First-principles data

| Compound | Case | Theory | Result |
|---|---|---|---|
| wurtzite ZnO with Li on 4.17% of the cation sites and Sc on 4.17% of the cation sites | stress-free, one quasi-random Zn44Li2Sc2O48 cell | r²SCAN+rVV10 | mean qB(Zn) 1.29 e; mean qB(Li) 0.89 e; mean qB(Sc) 2.02 e; mean qB(O) -1.30 e |
| wurtzite-type ZnO with magnesium substituted on 8.33% of the cation sites | fully relaxed, single Zn44Mg4O48 SQS | r²SCAN+rVV10 | mean qB(Zn) 1.29 e; mean qB(Mg) 1.74 e; mean qB(O) -1.32 e |
| aluminum-doped wurtzite Zn0.67Mg0.33O (12.5% of the cation sites) with 6.25% compensating cation vacancies | fully relaxed, single Zn23Mg16Al6O48 SQS | r²SCAN+rVV10 | mean qB(Zn) 1.28 e; mean qB(Mg) 1.74 e; mean qB(Al) 2.57 e; mean qB(O) -1.51 e |
| wurtzite-type ZnO with cadmium substituted on 4.17% of the cation sites | fully relaxed, single Zn46Cd2O48 SQS | r²SCAN+rVV10 | mean qB(Zn) 1.29 e; mean qB(Cd) 1.21 e; mean qB(O) -1.29 e |
| zinc blende ZnO with Cd on 33.3% of the cation sites | stress-free, one quasi-random Zn32Cd16O48 cell | r²SCAN+rVV10 | mean qB(Zn) 1.28 e; mean qB(Cd) 1.20 e; mean qB(O) -1.25 e |
| Mg-doped layered hexagonal ZnO (16.7% of cation sites, layers held flat) | wz (0001) in-plane lattice, ε∥ = -1%, 1 SQS, Zn40Mg8O48 | r²SCAN+rVV10 | mean qB(Zn) 1.29 e; mean qB(Mg) 1.74 e; mean qB(O) -1.37 e |
| cubic rocksalt (B1) Zn0.67Mg0.33O doped with yttrium on 8.33% of the cation sites, charge-balanced by vacancies on 4.17% of the cation sites | fully relaxed, single Zn26Mg16Y4O48 SQS | r²SCAN+rVV10 | mean qB(Zn) 1.31 e; mean qB(Mg) 1.75 e; mean qB(Y) 2.16 e; mean qB(O) -1.47 e |
| Sr-doped layered hexagonal ZnO (16.7% of cation sites, layers held flat) | fully relaxed, single Zn40Sr8O48 SQS | r²SCAN+rVV10 | mean qB(Zn) 1.28 e; mean qB(Sr) 1.54 e; mean qB(O) -1.33 e |
| wurtzite ZnO | (0001) film at -2% biaxial strain | r²SCAN+rVV10 | mean qB(Zn) 1.29 e; mean qB(O) -1.29 e |
| wurtzite-type ZnO with cadmium substituted on 25% of the cation sites | (0001) film, -2% biaxial strain, one Zn36Cd12O48 SQS | r²SCAN+rVV10 | mean qB(Zn) 1.29 e; mean qB(Cd) 1.21 e; mean qB(O) -1.27 e |
| zinc blende Zn0.67Mg0.33O with Sr on 8.33% of the cation sites | stress-free, one quasi-random Zn28Mg16Sr4O48 cell | r²SCAN+rVV10 | mean qB(Zn) 1.26 e; mean qB(Mg) 1.73 e; mean qB(Sr) 1.53 e; mean qB(O) -1.44 e |
| Be-doped layered hexagonal Zn0.67Mg0.33O (16.7% of cation sites, layers held flat) | fully relaxed, single Zn24Mg16Be8O48 SQS | r²SCAN+rVV10 | mean qB(Zn) 1.29 e; mean qB(Mg) 1.74 e; mean qB(Be) 1.77 e; mean qB(O) -1.52 e |